| crystal | symmetry | case | functional | remark | relative energy E_rel (reference: Pm ordering) [meV/atom] |
|---|---|---|---|---|---|
| Pb3GeSe4 | C2/m | - | HISS | doubtful: it includes the strain energy of another functional's geometry | -5.916 |
| triclinic NbPtAg3Pd | #1 | - | r2SCAN-L | doubtful: it includes the strain energy of another functional's geometry | -0.662 |
| orthorhombic VMo3B4 | #36 | Cmc21 site ordering, fraction of unlike pairs = 40% | r2SCAN+SOC | doubtful: it includes the strain energy of another functional's geometry | 3.411 |
| monoclinic PbCd3S4 | #9 | - | HSE | - | -4.306 |
| monoclinic ordered Hf0.75Zr0.25O2 | #9 | - | HSE | - | -0.111 |
| triclinic Zr4Pt2NiPd | #1 | P1 site ordering, fraction of unlike pairs = 67% | HSE | doubtful: it includes the strain energy of another functional's geometry | -2.397 |
| orthorhombic ordered Cs2PdTe1.5Se0.5 | #36 | Cm site ordering, fraction of unlike pairs = 50% | HSE | - | 2.393 |
| monoclinic MnFe5CoGe | #10 | P2/m site ordering, fraction of unlike pairs = 29% | r²SCAN | doubtful | 30.00 |
| Na2Sb2SeS3 | C2/m | - | LDA | doubtful: it includes the strain energy of another functional's geometry | -12.14 |
| BaSrH2Br4 | P1 | P1 order with 50% unlike pairs | PET-OMat-S (machine-learned potential) | - | 3.728 |
| ZnInGaSnN4 | Amm2 | Cm order with 50% unlike pairs | OFR2 | doubtful: it includes the strain energy of another functional's geometry | 17.22 |
| RhNiSi3Ge | P2/m | - | LDA | doubtful: it includes the strain energy of another functional's geometry | 13.15 |
| orthorhombic ordered Mg0.5Zn0.25Hg0.25Te | #39 | - | HSE | - | 0.436 |
| monoclinic NaLa2TlSe3S | #12 | C2/m site ordering, fraction of unlike pairs = 42% | GGA-PBEsol | - | 4.392 |
| monoclinic PdPt3Si4 | #8 | - | HSE | doubtful: it includes the strain energy of another functional's geometry | 0.944 |
| monoclinic ordered HgSe0.75S0.25 | #9 | - | LDA | doubtful: it includes the strain energy of another functional's geometry | -7.808 |
| orthorhombic ordered ZnS0.5Se0.5 | #36 | - | r2SCAN+D4 | doubtful: it includes the strain energy of another functional's geometry | 1.960 |
| monoclinic Co3RuNi4Si4 | #8 | - | SevenNet-l3i5 (machine-learned potential) | doubtful: it relaxed to a cell whose proportions differ from the given one's by over 8% | 4.916 |
| triclinic ordered RbKAgAs0.5P0.5 | #1 | P1 site ordering, fraction of unlike pairs = 50% | GGA-PBEsol | - | 0.211 |
| monoclinic K2MgZrSe3S | #12 | C2/m site ordering, fraction of unlike pairs = 44% | r²SCAN | - | 7.867 |
| monoclinic ordered BaZnSe1.5S0.5 | #12 | - | r2SCAN0 | doubtful: it includes the strain energy of another functional's geometry | 0.822 |
| Fe4Co4SiGe3 | P-1 | - | HSE12s | doubtful: it includes the strain energy of another functional's geometry | -5.124 |
| monoclinic In4N3P | #8 | - | GGA-PBEsol | - | -0.999 |
| triclinic ordered MoS0.5Se1.5 | #1 | - | PET-OMat-S (machine-learned potential) | doubtful: it includes the strain energy of another functional's geometry | 13.56 |
| SrCaAgMg | Cm | - | HSE | doubtful: it includes the strain energy of another functional's geometry | 1.101 |
| monoclinic ordered Bi2Se0.5S0.5Te2 | #12 | C2/m site ordering, fraction of unlike pairs = 67% | GFN1-xTB (tight binding) | - | 1.796 |
| triclinic RbCrSnSe4 | #1 | P1 site ordering, fraction of unlike pairs = 56% | PBE0 | doubtful: it includes the strain energy of another functional's geometry | -10.82 |
| orthorhombic Ti3MoCo2Si2Ge | #44 | - | HSE | doubtful: it includes the strain energy of another functional's geometry | 2.114 |
| rhombohedral V2Se3SH2 | #160 | - | RPA@r2SCAN | - | -11.22 |
| monoclinic ordered Al0.25In0.75S | #9 | - | HSE | doubtful: it includes the strain energy of another functional's geometry | -8.420 |
| monoclinic Au2InSb | #11 | P21/m site ordering, fraction of unlike pairs = 60% | PET-OMat-S (machine-learned potential) | - | 1.407 |
| Co2Cu2In2BiSb | P1 | P1 order with 50% unlike pairs | r2SCAN+rVV10 | doubtful: it includes the strain energy of another functional's geometry | -4.413 |